With r²SCAN+rVV10, we obtain for SiH2Cl2 adsorbed on Cl-terminated Si0.5Ge0.5(100)-(2×1) (one Cl per dimer atom) (1.22 nm² surface unit cell) (remark: one random arrangement of the alloy) a d_min(Si_molecule–Cl_surface) of 3.67 Å.